Simulation summary

Calculations on L12 Cu$_{3}$Pt (r2SCAN structure) with r2SCAN+SOC + Boltzmann transport with a constant mean free path (remark: the same calculation in r2SCAN missed its lab check; the mean Hall coefficient's sign depends on the scattering that is assumed) yield an ordinary R$_{H}$ (295 K, B → 0) of 0.425 ×10⁻¹⁰ m³/C.

Calculations on the sublimation 1/2 Ga2(C5H10N)2H4(s) → GaC5H12N(g) (C5H10N has SMILES C1CC[N-]CC1) (molecular crystal, space group P21/c, 2 formula units per primitive cell) with rev-vdW-DF2 (remark: this method missed its lab check on differences between like compounds) yield a ZPE(gas) − ZPE(crystal) of -5.5 kJ mol⁻¹.

With LAK ΔSCF on r2SCAN geometries, we obtain for a random atom in InGaZnO$_{4}$ (amorphous, low density, 4.75 g/cm³) (defect-free) (remark: not checked against measurements; a learned potential made the glass) a Ga 2p core-level shift (CLS) averaged over 16 sites and referenced to the mean Ga binding energy in the defect-free film of -0.18 eV, a ΔBE(Ga 2p) relative to the Ga mean in the defect-free film (min of 16 sites) of -0.67 eV, a highest Ga 2p core-level shift among 16 sites, relative to the mean Ga 2p binding energy of the defect-free film of 0.33 eV, a site-to-site variation (1σ) in the Ga 2p core-level shift across 16 sites of 0.27 eV, an In 3d core-level shift (CLS) averaged over 16 sites and referenced to the mean In binding energy in the defect-free film of -0.10 eV and a ΔBE(In 3d) relative to the In mean in the defect-free film (min of 16 sites) of -0.51 eV.

Calculations on NH adlayer on Si-terminated NiSi$_{2}$(111) (1.15 nm² cell) with RPBE//rev-vdW-DF2 (remark: not checked against measurements; the surface itself rearranges; at best metastable in rev-vdW-DF2; lies above a mixture of thinner and denser layers in rev-vdW-DF2) yield a mean formation energy per adsorbate at 11.3 per nm², against NH$_{3}$(g) and H$_{2}$(g) of 0.66 eV.

Calculations on the gas-phase formation of SiH$_{3}$SiHI$_{2}$ and H$_{2}$ from SiH$_{2}$I$_{2}$ and SiH$_{4}$ by silylation with r2SCAN-D4//ωB97X-D3(BJ) (remark: not checked against measurements) yield an activation enthalpy at 298 K relative to the separated reactants on the singlet surface of 242.2 kJ mol⁻¹.

With ωB97X-D3(BJ), we obtain for the reactant-complex minimum on the gas-phase potential energy surface for MoCl$_{5}$ + Si(NH$_{2}$)(OSiH$_{3}$)$_{3}$ → Mo(NH$_{2}$)Cl$_{4}$ + SiCl(OSiH$_{3}$)$_{3}$ (doublet; second reactant: a molecular model of an amino group on oxide; surface modeled: silicon oxynitride) an entropy relative to the separated reactants at 298 K and 1 bar of -218.1 J/(mol K), a Hirshfeld group charge Q of the atoms originating from the first reactant of -0.07 e and a N$_{α}$ − N$_{β}$ on the first reactant fragment of 0.98.

Calculations on an O atom (bonded to 2 In and 2 Zn; 3.38 Å from the defect) at interstitial H (charge -1; as H on metal; nearest metals In at 1.8 Å, In at 2.1 Å, Zn at 2.5 Å, Ga at 2.5 Å and Zn at 3.2 Å) in a-In–Ga–Zn–O with cation ratio In:Ga:Zn = 4:2:3 with HSE06 on r2SCAN geometries (remark: such values missed their lab check; a learned potential made the glass; usually not the lowest form at this charge) yield a ¹⁷O C_Q of 3.75 MHz.

With r2SCAN+rVV10//rev-vdW-DF2, we obtain for the reaction CH3C(CH3)CHC(CH3)CH3* → Hdmpd* + H* on Ru(0001) (Hdmpd: 2,4-dimethyl-1,3-pentadiene) (remark: the same calculation in rev-vdW-DF2 missed its lab check) an activation energy from the adsorbed reactant of 0.43 eV.

Calculations on dissociative electron capture by gaseous TaCl$_{2}$I to give TaCl$_{2}$⁻ and atomic iodine with B2GP-PLYP-D3(BJ)//ωB97X-D3(BJ) (remark: not checked against measurements; a ground state's spin is unsure) yield a thermodynamic energy threshold E$_{thr}$ at 0 K of 1.87 eV.

With B2GP-PLYP-D3(BJ)//ωB97X-D3(BJ), we obtain for the gas-phase dissociative ionization e⁻ + Ir(Me-amd)(CO)2 → Ir(Me-amd)(CO) + CO⁺ + 2 e⁻ (Me-amd: N,N'-dimethylacetamidinato) (remark: not checked against measurements) a thermodynamic energy threshold E$_{thr}$ at 0 K of 17.02 eV.

With r2SCAN+rVV10, we obtain for polar orthorhombic (Pca21) Hf$_{0.5}$Zr$_{0.5}$O$_{2}$ with Zn on 3.12% of the cation sites and compensating vacancies on 1.56% of the O sites (stress-free, one quasi-random Zr16Hf15ZnO63 cell) an ECN(Zn) of 5.0, an average bond length l$_{av}$ of Zn of 2.085 Å, an ECN(Hf) of 6.7, an average bond length l$_{av}$ of Hf of 2.127 Å, an ECN(Zr) of 6.7 and an average bond length l$_{av}$ of Zr of 2.143 Å.

With rev-vdW-DF2, we obtain for an adsorbed Mo monomer on the clean (0001) surface of beta-Si$_{3}$N$_{4}$ (unreacted with the surface) (remark: the same calculation in r2SCAN+rVV10 missed its lab check; the surface is metastable, as it has a lower form) an E$_{b}$ = E$_{slab}$ + E$_{atom}$ − E$_{slab}$+atom of 5.69 eV.

With harmonic transition-state theory on r2SCAN+rVV10//rev-vdW-DF2, we obtain for CCHC* dissociation into CHC* and C* on Rh(111) (remark: the same calculation in rev-vdW-DF2 missed its lab check on barriers; the slab's lower magnetic state isn't used) a decadic logarithm of the forward rate coefficient in s⁻¹ at 200 °C of 2.2, a decadic logarithm of the forward rate coefficient in s⁻¹ at 300 °C of 4.2, a decadic logarithm of the forward rate coefficient in s⁻¹ at 400 °C of 5.6 and a lg(k$_{rev}$/s⁻¹) at 300 °C, site-normalised, unit coverages of 1.7.

Calculations on the aqueous cleavage of the Si-O bond of Si(OH)3-OPO(OH)2 (a cluster model of phosphosilicate glass) by F⁻ (3 further explicit waters, etchant at 1 mol/L, associative path) with ωB97M-V/SMD//B3LYP-D4 (remark: this method missed its lab check) yield a reactant complex (RC) electronic energy relative to infinitely separated reactants of -108.5 kJ mol⁻¹, an electronic energy ΔE of transition state 1 (hydrogen transfer and Si–F bond formation) referenced to the free reactants of -83.9 kJ mol⁻¹, an electronic energy change on forming the intermediate adduct from the isolated reactants of -124.2 kJ mol⁻¹, an electronic energy of the silicon–oxygen bond cleavage transition state (TS2) referenced to the infinitely separated reactants of -111.8 kJ mol⁻¹ and an electronic energy change from the isolated reactants to the product complex of -128.1 kJ mol⁻¹.

With scalar-relativistic r2SCAN, we obtain for a neutral Ar atom interacting with a neutral V atom in vacuum (lowest electronic state found) an energy gap between the two lowest electronic configurations found at 1.5 Å of 0.14 eV, an energy gap between the two lowest electronic configurations found at 1.6 Å of 0.23 eV, an energy gap between the two lowest electronic configurations found at 1.8 Å of 0.38 eV, an energy gap between the two lowest electronic configurations found at 2 Å of 0.50 eV, an energy gap between the two lowest electronic configurations found at 2.2 Å of 0.40 eV and an energy gap between the two lowest electronic configurations found at 2.4 Å of 0.28 eV.

Calculations on an individual Mo atom on the (100) surface of Pd with transition-state theory on RPBE with PBEsol's prefactor (remark: the same calculation in r2SCAN+rVV10 missed its lab check on barriers; the adatom is metastable, as it's lower once it enters or rearranges the surface; the program warned about an electronic state; functionals disagree on its spin; the slab's magnetism may be an artefact) yield a per-path rate constant for hopping in the lowest-barrier direction at 25 °C of 5.1e-14 s⁻¹, a per-path rate constant for hopping in the lowest-barrier direction at 100 °C of 8.7e-09 s⁻¹, a per-path rate constant for hopping in the lowest-barrier direction at 250 °C of 0.0080 s⁻¹ and a per-path rate constant for hopping in the lowest-barrier direction at 400 °C of 16 s⁻¹.

With DFT-HSE06, we obtain for W on Hf's site next to interstitial O in monoclinic HfO2 [P21/c] (in its lowest form at each charge) (remark: the supercell may bias an open shell's anisotropy; not checked against measurements) a biaxial strain coefficient of the formation energy ((001) plane, tensile strain positive) in charge state -1, Fermi energy at the valence-band maximum of 118 meV/% and a slope of defect formation energy vs. tensile strain, uniaxial stress along [100], charge -1, Fermi level at the valence band edge of 70 meV/%.

Calculations on P impurity at the Σ9 (221)[1$\bar{1}$0] symmetric tilt grain boundary in face-centered cubic Ir (substituting for Ir 3.2 Å from the boundary plane, one solute atom per 0.89 nm²) with DFT-r2SCAN (remark: this method missed its lab check) yield an energy of the segregated solute minus that of the solute on a substitutional site in bulk Ir of -0.59 eV.

With transition-state theory on HSE06-D3(BJ)//r2SCAN+rVV10, we obtain for the reaction PH3(g) → PH2* + H* (dissociative adsorption) at the two atoms of one dimer (bare Ge and bare Ge) on bare (2×1) surface of three epitaxial Ge layers on Si(001) (2.36 nm² cell) (remark: r2SCAN+rVV10 missed its lab check on barriers) a log10 of the gas-surface reaction rate in s⁻¹ per free site at a reactant gas pressure of 1 Torr and 400 °C of 2.8, a log10 of the gas-surface reaction rate in s⁻¹ per free site at a reactant gas pressure of 1 Torr and 600 °C of 2.7, a log10 of the gas-surface reaction rate in s⁻¹ per free site at a reactant gas pressure of 1 Torr and 800 °C of 2.7, a log10 of the gas-surface reaction rate in s⁻¹ per free site at a reactant gas pressure of 1 Torr and 1000 °C of 2.7, a log₁₀ of the first-order rate constant for reaction from the adsorbed state, in s⁻¹, at 400 °C of 4.9 and a log₁₀ of the first-order rate constant for reaction from the adsorbed state, in s⁻¹, at 600 °C of 6.6.

With DFT-PBEsol, we obtain for TiO$_{2}$ (structure type: anatase) ((001) film clamped to the lattice of LaNiO3, space group I41/amd, the ideal anatase cell's axes a ≤ b, single domain at 0 K and fixed strain) (remark: the same calculation in r2SCAN+rVV10 missed its lab check) an average static dielectric constant of 60.7, an out-of-plane ε(0) of 29.3, an a-axis static dielectric constant of 76.3, an ε$_{b}$(0) of 76.3 and a static dielectric constant along c of 29.3.

Calculations on the reaction O-H* + MoF6 → O-MoF5* + HF on methylated a-SiO$_{2}$ representing SiOCH, with surface densities of 2.8 nm⁻² for Si-CH$_{3}$ and 1.4 nm⁻² for OH (1.45 nm² cell) with HSE06-D3(BJ)//r2SCAN+rVV10 (remark: not checked against measurements; one patch of a glass that a learned potential made; the slab may have a lower form) yield a reaction energy before product desorption, relative to the separated reactants of -0.63 eV, an overall energy change of reaction from isolated reactants to isolated products of -0.38 eV and an energy required to desorb the gaseous product of 0.25 eV.

With r2SCAN+rVV10, we obtain for polar orthorhombic ZrO$_{2}$ containing Si on 6.25% of the cation sites in a planar arrangement, adjacent cation planes normal to the b axis being filled in turn (stress-free, Zr30Si2O64 cell) a Bader charge of Si (average) of 3.29 e, a Bader charge of Zr (average) of 2.69 e and a Bader charge of O (average) of -1.36 e.

With DFT-HSE06, we obtain for In on Zr's site in HfZrO4 [P21] (an ordered alloy) (remark: not checked against measurements) a q$_{max}$ (stable charge states) of 1 e and a lowest stable defect charge state of -1 e.

With vdW-DF2, we obtain for SF4 adsorbed on bare TiN(100) (coverage 0.86 per nm², reacted: split into SF (on Ti) and 3 × F (on Ti), 3 S-F bonds opened) a shortest adsorbate–surface F–Ti distance of 1.82 Å.